Calculated properties

Crystal & Case & Functional & Remark & Stable charge with the Fermi level at the VBM of amorphous InGaZnO4 [e] & Stable charge with the Fermi level at the CBM of amorphous InGaZnO4 [e] \\
\hline
O vacancy decorated with NH near the interface of amorphous SiO2 on amorphous InGaZnO4 & distance from interface 1 into the amorphous InGaZnO4: 3.3 Å & TASK & one site in one model; shallow levels aren't counted; the passivant doesn't stay bonded at the defect; includes a wider rearrangement of the stack & 4 & 0.00 \\
defect complex V_O + 2 H near the heterointerface of an amorphous Al2O3 film on amorphous InGaZnO4 & distance from interface 1 into the amorphous InGaZnO4: 2.4 Å & HSE & one site in one model; shallow levels aren't counted; the passivant doesn't stay bonded at the defect; a nearby site is lower; a lower state of another sort isn't counted; includes a wider rearrangement of the stack & 4 & 2 \\